First-principles data

Formula, Symmetry, System, Functional, Result
demicheleite-(I) (BiSI), Pnma, -, PBE+D3(BJ), maximum first-shell bond length around iodine 3.219 Å
ordered TlCl0.5I0.5, "Amm2, #38", biaxially strained by -0.8% in the (001) plane, rev-vdW-DF2, maximum first-shell bond length around iodine 3.730 Å; out-of-plane strain ε⊥ for the (001) orientation 0.315 %
ordered AuBr0.5I0.5, "Amm2, #38", -, PBE+D3(BJ), maximum first-shell bond length around iodine 2.678 Å
Cs2Ni2Cl3I3, Cm, -0.5% uniaxial strain along [001], PBE, maximum first-shell bond length around iodine 2.773 Å; mean strain normal to the load axis 0.141 %
CsGeI2Br, Pmmm, at 0.5 GPa, PBE, maximum first-shell bond length around iodine 3.050 Å; volumetric change -2.797 %
ordered Cs0.5Rb0.5Ag2I3, "Amm2, #38", -, PBEsol, maximum first-shell bond length around iodine 2.920 Å
BeIBr, "Ima2, #46", -, r2SCAN+D3(BJ), maximum first-shell bond length around iodine 2.415 Å
Cs2PdI2F4, "C2/m, #12", biaxially strained by -1.2% in the (010) plane, PBE, maximum first-shell bond length around iodine 2.952 Å
beta-BiI, -, +1.5% [100] uniaxial strain, r2SCAN+D3(BJ), maximum first-shell bond length around iodine 3.125 Å
ordered TiCl1.5I1.5, "Pm, #6", +1.5% [010] uniaxial strain, PBE+D3(BJ), maximum first-shell bond length around iodine 2.811 Å; mean strain normal to the load axis -0.272 %
Na6Cl5I, "Cmmm, #65", -, PBEsol, maximum first-shell bond length around iodine 3.057 Å
ordered ZrI1.5Br1.5, "Pm, #6", at p = 1 GPa, PBE+D3(BJ), maximum first-shell bond length around iodine 2.886 Å; volumetric change -6.316 %
Tl2SrPbI6, "C2/m, #12", biaxially strained by -1.5% in the (001) plane, r²SCAN, maximum first-shell bond length around iodine 3.636 Å; out-of-plane strain ε⊥ for the (001) orientation 1.347 %
SSeI4, Cmmm, at 2 GPa, rev-vdW-DF2, maximum first-shell bond length around iodine 2.801 Å; volumetric change -10.55 %
Bi4AsTe4I, "C2/m, #12", biaxially strained by +1% in the (100) plane, PBE+D3(BJ), maximum first-shell bond length around iodine 3.327 Å; out-of-plane strain ε⊥ for the (100) orientation -1.181 %
Y2Se2HI, "Pmm2, #25", biaxially strained by +3% in the (010) plane, PBEsol, maximum first-shell bond length around iodine 2.998 Å; out-of-plane strain ε⊥ for the (010) orientation -0.639 %